DFT results

compound & space group & functional & remark & enthalpy of formation [eV per atom] \\
\hline
Ti-V-Al compound Ti$_4$VAl & Amm2, orthorhombic & GGA-PBEsol & - & -0.11 \\
BaSn3O4 & P-62c & r2SCAN+D3(BJ) & - & -1.90 \\
LaPdRh3Hg & R3m & BEEF-vdW & - & -0.34 \\
CdKSnTe$_4$Tl & I222, orthorhombic & HSE & - & -0.58 \\
indium niobate (InNbO$_4$) & P2/c, monoclinic & LAK & doubtful: it includes the strain energy of another functional's geometry & -2.55 \\
Ru-Pd-Zn-Ga compound RuPdZnGa & F-43m, cubic & HSE & doubtful: it includes the strain energy of another functional's geometry & -0.54 \\
MgHgSe2 & Cm & GGA-PBEsol & - & -0.69 \\
Nb3PtS8 & P-3m1 & r2SCAN+D3(BJ) & - & -0.97 \\
As$_3$Ba$_4$Sb & P1, triclinic & PET-OMat-S (machine-learned potential) & - & -0.96 \\
In4GaAs4Sb & Cm & r2SCAN+D3(BJ)-ATM & - & -0.33 \\
Nb3Se2 & I4/mmm & TM & doubtful: it includes the strain energy of another functional's geometry & -0.69 \\
BaPd$_4$B (barium palladium boride) & Pnma, orthorhombic & HSE & - & -0.63 \\
Mn-Fe compound Mn$_5$Fe$_2$ & C2/c, monoclinic & TM & doubtful: it includes the strain energy of another functional's geometry & 0.08 \\
Sr4MgIn3 & R-3m & r2SCAN+SOC & doubtful: it includes the strain energy of another functional's geometry & -0.44 \\
AlIn$_4$P$_3$Sb$_2$ & I-4m2, tetragonal & r²SCAN & - & -0.30 \\
Cd$_2$S$_3$Se$_2$Zn$_3$ & Imm2, orthorhombic & HSE & - & -0.85 \\
Cu$_4$MnTe$_4$ (copper manganese telluride) & I-42m, tetragonal & PET-OMat-S (machine-learned potential) & - & -0.09 \\
La-Cu-Zn compound La$_4$CuZn & P4/mmm, tetragonal & HSE & doubtful: it includes the strain energy of another functional's geometry & -0.16 \\
Rb$_2$PdSe$_2$ (rubidium palladium selenide) & Immm, orthorhombic & GGA-PBEsol & - & -0.89 \\
La3FeC3 & Cmcm & GGA-PBEsol & - & -0.11 \\
Al$_2$CSc$_4$SiZr$_2$ & I4/mmm, tetragonal & GAM & - & -0.04 \\
Ag-Cu compound Ag$_7$Cu$_2$ & C2/m, monoclinic & MS0 & doubtful: it includes the strain energy of another functional's geometry & 0.05 \\
Pt$_2$Ni$_{12}$Si$_7$ (platinum nickel silicide) & P-6, hexagonal & SevenNet-l3i5 (machine-learned potential) & - & -0.56 \\
AsS$_2$Sc$_3$ & P-3m1, trigonal & r2SCAN+SOC & - & -1.98 \\